orthorhombic ScSeCl (Pmmn, no. 59) was studied in HSE06+D3, where its atomic volume equals 25.4 Å^3/atom.
tetragonal Cd4Pt2Sr (P42/mnm, no. 136) was studied in r2SCAN meta-GGA, where its density of states N(E) averaged over approximately EF ± 0.4 eV equals 0.350 states/eV per atom.
Within DFT-LDA, a neutral Sr vacancy (site 1 of 2) in Sr3Mg3Ga8 (C2/m) (28-atom cell) is found to have a density of states N(E) averaged over approximately EF ± 0.4 eV of 0.323 states/eV per atom.
Antimony-site tellurium (Te_{Sb}) (next to 3 Al and 1 Ga) in orthorhombic ordered Ga0.25Al0.75Sb (Pmm2, no. 25) (substitution level 1/16) was studied in r2SCAN meta-GGA, where its substitution energy equals 0.68 eV.
Within GGA-PBEsol, cubic AlCo2Zr (Pm-3m, no. 221) is found to have a density of states N(E) averaged over approximately EF ± 0.4 eV of 0.732 states/eV per atom, a spin polarization ratio near the Fermi energy of 9.41 %, a GH of 58.05 GPa, a VRH Young's modulus of 155.0 GPa, an elastic constant C11 of 210.9 GPa and an elastic constant C12 of 129.9 GPa.
A neutral vacant chlorine site (Va_{Cl}) in a sheet of LuHCl (24-atom supercell) was studied in r2SCAN+SOC (remark: doubtful), where its work function φ equals 3.82 eV.
Within PBEsol+D3, monoclinic HgZnMg2Se4 (Cm, no. 8) is found to have an atomic volume of 25.5 Å^3/atom.
Within r2SCAN meta-GGA, monoclinic La5NO2S4 (C2/m, no. 12) is found to have a computed E_gap of 1.71 eV.
monoclinic InPd7Sb2As2 (C2/m, no. 12) was studied in HSE06 hybrid DFT, where its density of states N(E) averaged over approximately EF ± 0.4 eV equals 0.267 states/eV per atom.
Within MS-PBEl, aluminum-site tin (Sn_{Al}) (11-fold site) in δ-Ni2Al3 (substitution level 1/18) is found to have a density of states N(E) averaged over approximately EF ± 0.4 eV of 0.268 states/eV per atom.
Chlorine-site selenium (Se_{Cl}) in monoclinic SrH4O2Cl2 (C2/c, no. 15) (substitution level 1/8) was studied in PET-OMat-S+D3(BJ) (machine-learned potential), where its substitution energy equals 3.42 eV.
A (100)-oriented surface of tetragonal CoSrSi (P4/nmm, no. 129) (9.7 Å thin film) was studied in HSE06 hybrid DFT, where its density of states N(E) averaged over approximately EF ± 0.2 eV equals 0.536 states/eV per atom.